At the PBEsol on HSE06 geometries level, a Si–Ca defect pair (SiGa–CaGa) in GaN (charge +1, spin 1/2, about C1 symmetry, nucleus: Ga with 4 N at 1.93 to 1.96 Å, 1.96 Å from the atom with the most spin) (remark: the isotropic part lacks core polarization) shows an A_iso(⁶⁹Ga) of -59.4 MHz and an anisotropic part (A∥ − a_iso)/2 of the ⁶⁹Ga hyperfine interaction of 2.71 MHz.